Relaxed structures from a DFT study of Er on Mg's site in MgZn3Se4 (P-43m)

They can include metastable forms and reference structures, such as a clean host or a free molecule. Learned potentials proposed many of the starting structures, and made any amorphous part.

A periodic cell (ErMg5Se24Zn18, net moment 1 μB), relaxed in DD-RSH-CAM with forces of up to 0.16 eV/Å left:
48
Lattice="-5.7376 -5.7376 5.7376 -5.7376 5.7376 5.7376 -5.7376 0 -11.4751" pbc="T T T"
Se -7.118 1.385 -7.24
Zn -8.556 -2.84 -5.788
Mg -5.684 -0.035 -5.759
Zn -8.512 2.685 -5.699
Se -12.84 4.327 -4.369
Se -7.168 -1.435 -4.287
Se -9.999 1.391 -4.264
Se -9.914 -4.128 -4.135
Zn -11.563 -2.751 -2.853
Zn -2.899 -0.004 -2.943
Zn -11.407 2.899 -2.929
Zn -8.589 -0.026 -2.847
Zn -14.627 0.244 -2.579
Se -7.157 -4.254 -1.461
Se -4.246 -1.459 -1.507
Se -12.831 1.539 -1.468
Se -7.183 1.467 -1.482
Se -9.956 4.278 -1.487
Se -10.017 -1.448 -1.441
Er -16.939 0.164 -0.271
Mg -5.735 -0.03 -0.069
Zn -8.592 -2.859 -0.018
Mg -11.459 0.028 -0.009
Zn -8.575 2.868 -0.01
Se -10.02 -4.258 1.417
Se -12.934 -1.466 1.411
Se -7.194 -1.436 1.424
Se -4.249 1.387 1.369
Se -9.995 1.472 1.444
Se -7.156 4.27 1.462
Zn -11.475 -2.865 2.847
Zn -5.689 -2.833 2.812
Zn -8.633 -0.029 2.845
Zn -2.833 -0.019 2.821
Zn -5.784 2.681 2.775
Zn -11.456 2.876 2.838
Zn -14.262 -0.003 2.892
Se -7.339 -4.125 4.168
Se -4.192 3.9 4.187
Se -10.048 -1.452 4.267
Se -4.265 -1.43 4.266
Se -7.218 1.384 4.262
Mg -11.459 0.02 5.736
Zn -8.542 2.896 5.675
Zn -8.63 -2.751 5.816
Mg -5.769 -0.041 5.768
Se -10.002 1.536 7.103
Se -7.307 -1.325 7.298

A periodic cell (ErMg5Se24Zn18, charge -1), relaxed in DD-RSH-CAM:
48
Lattice="-5.7376 -5.7376 5.7376 -5.7376 5.7376 5.7376 -5.7376 0 -11.4751" pbc="T T T"
Se -7.123 1.526 -7.213
Zn -9.169 -3.371 -6.272
Mg -11.428 0.087 -5.778
Mg -5.846 -0.052 -5.699
Zn -8.555 2.837 -5.719
Se -7.324 -1.552 -4.372
Se -12.833 -1.493 -4.374
Se -9.986 1.502 -4.255
Se -9.897 -4.24 -3.995
Zn -14.214 0.005 -2.968
Zn -3.048 -0.041 -2.97
Zn -5.842 -2.796 -2.911
Zn -8.522 -0.024 -2.92
Zn -11.433 2.921 -2.87
Zn -11.41 -2.746 -2.782
Se -4.359 -1.446 -1.461
Se -12.833 1.439 -1.518
Se -7.188 1.473 -1.457
Se -7.183 -4.218 -1.381
Se -9.966 -1.352 -1.393
Se -10.024 4.28 -1.388
Zn -8.616 2.836 0.016
Zn -8.562 -2.762 0.086
Mg -5.821 -0.038 0.055
Mg -11.458 0.056 0.06
Se -10.097 -4.247 1.379
Se -1.448 -1.424 1.444
Se -4.294 1.522 1.353
Se -12.94 -1.429 1.481
Se -10.02 1.503 1.52
Se -7.219 4.294 1.459
Se -7.103 -1.533 1.583
Zn -8.545 -0.017 2.797
Zn -2.816 0.182 2.786
Zn -5.758 2.83 2.818
Zn -11.469 -2.863 2.874
Zn -14.259 -0.041 3.04
Zn -5.193 -3.367 3.431
Se -7.477 -4.23 4.129
Se -10.069 -1.361 4.237
Se -4.195 -1.171 4.194
Se -7.213 1.504 4.262
Er -5.598 -5.493 5.587
Zn -8.677 -2.755 5.677
Zn -8.614 2.932 5.683
Mg -11.489 0.042 5.768
Se -9.914 1.436 7.115
Se -9.896 -1.555 9.893

A periodic cell (ErMg5Se24Zn18, charge -3), relaxed in DD-RSH-CAM with forces of up to 0.15 eV/Å left:
48
Lattice="-5.7376 -5.7376 5.7376 -5.7376 5.7376 5.7376 -5.7376 0 -11.4751" pbc="T T T"
Se -7.135 1.625 -7.13
Zn -9.251 -3.309 -6.302
Mg -5.887 -0.033 -5.721
Zn -8.637 2.908 -5.715
Se -12.729 -1.365 -4.365
Se -12.737 4.02 -4.401
Se -7.272 -1.562 -4.325
Se -9.947 1.387 -4.314
Se -4.436 1.499 -4.34
Se -9.866 -4.176 -3.964
Zn -14.248 -0.043 -2.958
Zn -8.508 -0.045 -2.908
Zn -3.096 0.029 -2.911
Zn -11.398 2.716 -2.863
Zn -5.814 -2.793 -2.833
Zn -11.413 -2.706 -2.757
Se -12.896 1.396 -1.455
Se -7.24 1.508 -1.485
Se -4.335 -1.442 -1.372
Se -10.08 4.247 -1.409
Se -7.179 -4.237 -1.331
Se -9.946 -1.328 -1.333
Zn -8.641 2.853 0.035
Zn -8.586 -2.8 0.129
Mg -11.492 0.045 0.106
Mg -5.865 0.024 0.054
Se -4.618 1.715 1.333
Se -7.13 -1.503 1.547
Se -12.988 -1.412 1.523
Se -10.044 1.511 1.537
Se -7.336 4.373 1.473
Zn -2.42 0.373 2.354
Zn -8.647 -0.098 2.834
Zn -11.454 -2.775 2.935
Zn -5.887 2.953 2.913
Zn -14.303 -0.014 3.064
Zn -5.228 -3.234 3.403
Se -3.932 -1.062 3.92
Se -7.509 -4.057 3.986
Se -7.25 1.425 4.239
Se -9.996 -1.46 4.316
Mg -5.552 0.002 5.486
Er -5.837 -5.301 5.718
Mg -11.46 -0.064 5.734
Zn -8.617 2.793 5.723
Zn -8.056 -3.511 6.418
Se -9.985 1.382 7.157
Se -10.007 -1.436 9.976

A periodic cell (ErMg5Se24Zn18, charge -2, net moment 1 μB), relaxed in DD-RSH-CAM:
48
Lattice="-5.7376 -5.7376 5.7376 -5.7376 5.7376 5.7376 -5.7376 0 -11.4751" pbc="T T T"
Se -9.85 -1.089 -7.302
Se -7.16 1.595 -7.212
Zn -9.237 -3.322 -6.218
Mg -5.9 -0.04 -5.751
Mg -11.409 0.115 -5.801
Zn -8.594 2.906 -5.718
Se -7.312 -1.558 -4.359
Se -4.415 1.479 -4.391
Se -12.8 -1.348 -4.272
Se -9.97 1.503 -4.25
Se -9.881 -4.233 -3.944
Zn -3.091 -0.096 -3.058
Zn -5.84 -2.824 -2.904
Zn -14.298 0.046 -2.871
Zn -8.531 -0.036 -2.919
Zn -11.456 2.872 -2.857
Zn -11.399 -2.72 -2.787
Se -4.356 -1.457 -1.466
Se -7.193 1.478 -1.487
Se -7.149 -4.263 -1.357
Se -9.935 -1.36 -1.362
Se -12.878 1.463 -1.44
Se -10.042 4.253 -1.381
Mg -5.835 -0.02 0.025
Zn -8.63 2.791 0.019
Zn -8.546 -2.808 0.105
Mg -11.465 0.04 0.07
Se -4.399 1.543 1.391
Se -7.233 4.27 1.41
Se -12.914 -1.44 1.523
Se -10.015 1.459 1.549
Se -7.102 -1.515 1.555
Zn -2.739 0.25 2.658
Zn -11.386 -2.822 2.942
Zn -8.588 -0.112 2.877
Zn -5.78 2.899 2.876
Zn -14.262 -0.058 3.055
Zn -5.206 -3.258 3.421
Se -7.499 -4.193 3.843
Se -7.235 1.492 4.252
Se -9.909 -1.526 4.385
Er -5.828 -5.273 5.662
Mg -11.406 -0.04 5.731
Zn -8.621 2.895 5.697
Zn -8.214 -3.181 6.003
Se -9.949 1.447 7.141
Se -7.164 4.253 7.164
Se -10.008 -1.44 10
